Simulation summary

Formula & Symmetry & System & Functional & Remark & Result \\
\hline
CSbO$_{3}$ & R$\bar{3}$m & - & MACE-MPA-0+D3(BJ) (machine-learned potential) & - & energy of formation -1.34 eV/atom \\
β-zirconium monosilicide & Cmcm & - & PBEsol & doubtful & mean Fermi velocity 4.878 10⁵ m/s \\
B2NAs & I-42d & - & PBEsol & - & energy of formation -0.19 eV/atom \\
SnCdSiO$_{5}$ & C2/c & -2.4% [001] uniaxial strain & HSEsol & - & calculated smallest direct gap 4.164 eV \\
SbAs$_{3}$O$_{4}$F$_{4}$ & P1 & - & SevenNet-l3i5+D3(BJ) (machine-learned potential) & - & energy of formation -1.68 eV/atom \\
AgRh$_{2}$Y$_{3}$ & P4/mmm & - & vdW-DF2 & doubtful: it includes the strain energy of another functional's geometry & energy of formation -0.77 eV/atom \\
LiCa4B3N6 & Im-3m & on the lattice of LiSr4B3N6 & PBEsol & doubtful: two programs disagree under PBEsol & lowest optical phonon at the zone centre (negative if imaginary) 51.05 cm⁻¹ \\
Na3Ag2F4Br & Cm & - & r2SCAN+D3(BJ) & - & calculated band gap 2.06 eV \\
wurtz-stannite Cu$_{2}$MgSiS$_{4}$ & - & +1% isotropic strain within the (001) plane & r²SCAN & - & longest distance from Cu to its first shell of neighbours 2.334 Å; strain normal to the (001) plane -0.683 % \\
PbHfSi$_{2}$CGe$_{3}$ & Cm & - & HSE06 & - & energy of formation 0.34 eV/atom \\
PdFeZr$_{4}$ & P4/mmm & - & rev-vdW-DF2 & - & net moment 0.11 μB/atom \\
CsLiCdO2 & C2/m & - & MACE-MPA-0 (machine-learned potential) & - & volume 18.1 Å³/atom \\